DFT results

- a 5-atom Ni cluster on bare β-Mo2N(001), lowest form found, unreacted with the surface: GGA-PBEsol (remark: the same calculation in r2SCAN+rVV10 missed its lab check; the flat form isn't level) Eb/n relative to isolated adatoms (positive = attractive) 0.09 eV, binding energy of one atom to the rest of the adsorbed cluster, relative to an isolated adatom (positive if bound) -0.10 eV, E_form per atom (vs. bulk metal) 0.51 eV, mean adsorption energy per atom relative to free atoms (positive = exothermic) 4.95 eV